Simulation summary

Within r2SCAN meta-GGA, intermetallic Ti3Ru4Al [R-3m] is found to have an average imaginary part of the interband relative permittivity (800–2500 nm) of 13.

Within r2SCAN meta-GGA, Ti12TaSn3 [Pmmm] is found to have a V/N of 18.0 Å^3/atom.

Within r2SCAN+rVV10, Si2As2O7 [P-1] is found to have a m_h at 4° to [100] of 3.3 m₀, an effective hole mass at 14 degrees from the direction perpendicular to the a–c plane of 15 m₀ and a hole mass 15° off the ab-plane normal of 29 m₀.

intermetallic LiRhGa5 [P4/mmm] was studied in r2SCAN meta-GGA, where its spectral reflectance R(λ) at 450 nm equals 60 %, its spectral reflectance R(λ) at 550 nm equals 67 %, its spectral reflectance R(λ) at 633 nm equals 64 % and its spectral reflectance R(λ) at 650 nm equals 64 %.

Within r2SCAN meta-GGA, rubidium gadolinium molybdenum oxide (RbGdMo2O8) [P-3m1] is found to have a formation energy per atom of -2.58 eV/atom.

La6SeS5 [C2/m] was studied in r2SCAN+rVV10, where its mean atoms-in-molecules (AIM) basin volume for La equals 22.7 Å3, its mean atoms-in-molecules (AIM) basin volume for Se equals 31.6 Å3 and its mean atoms-in-molecules (AIM) basin volume for S equals 28.1 Å3.

Y2Zn12Al5 [R-3m] was studied in r2SCAN meta-GGA, where its V/N equals 16.1 Å^3/atom.

La4Bi2N2S [C2/m] was studied in r2SCAN+rVV10, where its electric field gradient (EFG) V_zz at bismuth nuclei equals 95.8 ×10²¹ V/m², its EFG asymmetry (Bi) equals 0.27, its modulus of the bismuth nuclear quadrupole coupling e²Qq/h equals 978 MHz, its highest Bi NQR frequency equals 162 MHz, its electric field gradient (EFG) V_zz at nitrogen nuclei equals -1.39 ×10²¹ V/m² and its EFG asymmetry (N) equals 0.44.

tungsten oxide (WO3) [Cmcm] was studied in r2SCAN shifted to the HSE06 gap, where its static index of refraction (electronic only) equals 2.23, its electronic dielectric constant equals 4.98, its refractive index at a wavelength of 589 nm equals 2.33, its Δn (long-wavelength limit) equals 0.154, its birefringence at 589 nm equals 0.199 and its ν_d equals 16. In the lab, WO3 (P21/c) shows a refractive index of 2.5 (single crystal, 298 K, mean of principal indices, modified Chaulnes method), an electronic permittivity of 5 (300 K) and a size of the birefringence of 0.42 (single crystal, 298 K, maximum birefringence, modified Chaulnes method).

Within r2SCAN meta-GGA, barium calcium aluminum silicide (Ba2Ca3Al5Si5) [P-6m2] is found to have an electronic DOS at the Fermi energy of 0.39 per eV per atom.

rubidium nickel oxide (Rb8Ni3O8) [C2/m] was studied in r2SCAN+U, where its number of 4p electrons per rubidium atom in filled states equals 6.0, its centroid of the occupied Rb 4p PDOS (E_VBM = 0) equals -10.51 eV, its number of 3d electrons per nickel atom in filled states equals 8.1, its centroid of the occupied Ni 3d PDOS (E_VBM = 0) equals -3.82 eV, its number of 2p electrons per oxygen atom in filled states equals 5.2 and its centroid of the occupied O 2p PDOS (E_VBM = 0) equals -2.03 eV.

Mg3Sb [Pm-3m] was studied in r2SCAN meta-GGA, where its spectral reflectance R(λ) at 450 nm equals 62 %, its spectral reflectance R(λ) at 550 nm equals 48 %, its spectral reflectance R(λ) at 633 nm equals 71 % and its spectral reflectance R(λ) at 650 nm equals 73 %.

Within r2SCAN meta-GGA, potassium platinum germanide (KPt4Ge4) [I422] is found to have a formation energy per atom of -0.51 eV/atom.

Within r2SCAN+rVV10, LiPaZrSe4 [Imma] is found to have an unscreened plasma frequency of 1.28 eV, a r.m.s. Fermi speed of 2.00 ×10⁵ m/s, a ρ_0 × λ of 65.2 ×10⁻¹⁶ Ω m², a minimum unscreened plasma frequency of 0.82 eV, a highest plasma frequency ω_p in any direction of 1.87 eV and a product of resistivity and electron mean free path along the most favourable axis of 33.8 ×10⁻¹⁶ Ω m².

Within r2SCAN+rVV10, AgPdSbSe3 [P2_12_12_1] is found to have a closest Pd–Se contact distance of 2.43 angstrom, a closest Ag–Se contact distance of 2.57 angstrom and a closest Sb–Se contact distance of 2.63 angstrom.

Within r2SCAN+U+rVV10, Co(HSeO3)2·2H2O [P2_1/c] is found to have a net magnetization of 0.18 Bohr magnetons per atom.